Computed values

Within r2SCAN meta-GGA, Sc6TiSe8 in Fm-3m is found to have a computed energy band gap of 0.00 eV. LaAg8Sn3 in P3m1 was studied in r2SCAN meta-GGA, where its unscreened Drude plasma energy equals 3.49 eV, its lowest principal unscreened plasma frequency equals 3.19 eV, its energy of the lowest plasmon mode equals 9.96 eV, its localised surface plasmon Q factor (−ε1/ε2) for 633 nm light equals 0.82, its percentage of solar radiation absorbed by an opaque slab equals 29 % and its visible light transmittance of a 10 nm film equals 21 %. Li6CuCl8 in I4/mmm was studied in r2SCAN meta-GGA, where its computed minimum direct band gap equals 0.41 eV. HfGeCl6 in P-31c was studied in r2SCAN+rVV10, where its ΔE_hull equals 0.0 meV atom⁻¹, its cohesive energy per atom equals 4.04 eV/atom, its density equals 3.60 g cm⁻³ and its energy of formation including the spin-orbit interaction equals -1.714 eV/atom.